First-principles data

r²SCAN+rVV10 predicts that the Cu2GaAlTe4(101) surface (I-42m, No. 121) (outermost layer Ga, subsurface Te, from the bulk band edges) has an ionization potential of 4.91 eV.